DFT results

compound & space group & case & theory & remark & highest zone-center phonon frequency [cm-1] \\
\hline
Rb2HgSnTe4 & I-42m, no. 121 & - & DFT (LDA) & without LO-TO splitting & 187 \\
L12 YAl3 & - & - & PET-OMAD-S (machine-learned potential) & without LO-TO splitting & 288 \\
Cd4Zn2SeS3Te2 & C2, no. 5 & (001) biaxial strain, ε = -3% & DFT-HSE06 & without LO-TO splitting & 293 \\
Ca2Nb2O7 & C2/m & - & DFT-r2SCAN & without LO-TO splitting & 879 \\